Zn3Ga4 (space group R-3)
functional: r2SCAN
avg. Bader charge (Zn): 0.06 e
avg. Bader charge (Ga): -0.05 e

Rb4CrBr6 (space group P4/mnc)
functional: r²SCAN+U+rVV10
net magnetization: 0.4 μB/atom